Calculated properties

We ran PBEsol+DMFT on ordered MoS0.25Se1.5Te0.25 (Pm, #6) and found that its largest lasting moment of a d shell in the paramagnet is 0.054 μB and its largest instantaneous moment of a d shell is 1.758 μB. We ran PBEsol+DMFT on CrRh6Ga (P4/mmm, #123) and found that its largest lasting moment of a d shell in the paramagnet is 1.130 μB and its largest instantaneous moment of a d shell is 2.400 μB. When the (10-10) face of Hf6VAs2 (P-62m, #189) (6.4 Å film) is calculated with PBEsol+DMFT, the largest lasting moment of a d shell in the paramagnet is 0.251 μB, the largest instantaneous moment of a d shell is 1.866 μB and the mass enhancement of the quasiparticles is 1.027. When the (11-20) face of CrZrCN (R3m, #160) (4.7 Å film) is calculated with PBEsol+DMFT (remark: not the ground state), the largest lasting moment of a d shell in the paramagnet is 2.003 μB and the largest instantaneous moment of a d shell is 2.577 μB.